First-principles data

According to rVV10, the (11-20) surface of Ni2PAs [P-6m2] (8.7 Å film) has a DOS within ~0.2 eV of EF of 0.552 states/eV per atom. According to r²SCAN, Al₃BN₄ [P4̄3m, cubic] has a maximum zone-centre vibrational frequency of the computational cell of 785.9 cm-1 and a mixing energy relative to BN and AlN in the F4̄3m structure of 227.5 meV/atom. According to r²SCAN, intermetallic YFeNi₂Pt₂ [Amm2, orthorhombic] has a net spin moment of 0.69 Bohr magnetons per atom. According to GGA-PBEsol, TiCrO4 [Cmmm] has an atomic volume of 9.9 A^3/atom.